Calculations on the (100) LaCo<sub>2</sub>Ga<sub>5</sub> surface (Immm, No. 71) (t<sub>film</sub> = 4.0 Å) with BEEF-vdW yield an electronic density of states near the Fermi level (within about 0.2 eV) of 0.719 states/eV per atom.